Task: estimate the r2SCAN shifted to the HSE06 gap result for Na6RhF12 (space group P-1).
Answer: photon energy at which the direct absorption coefficient reaches 10 μm⁻¹ 0.79 eV and ideal solar cell efficiency η (thickness L = 0.5 μm, direct absorption) 21.5 %